Compound	Symmetry	Case	Method	Remark	Enthalpy of formation [eV/atom]
Ca2Sn4Se3S3	P2/m	-	DFT-PBEsol	-	-0.96
KAlSeS	P-1	P-1 order with 43% unlike pairs	SCAN	doubtful: it includes the strain energy of another functional's geometry	-1.40
cubic NiInSn	No. 216	-	DFT-PBEsol	-	-0.23
tetragonal WIrNi2	No. 139	-	DFT (r2SCAN)	-	-0.08